Simulation summary

Crystal, Space group, Case, Theory, Remark, Net spin moment of the cell [μB], Largest spin moment on one atom [μB]
GaAl2PAs2, P3m1, "point defect Cu_i (q = 0), cell size N_atoms = 24", r²SCAN, doubtful, 0.312, 0.025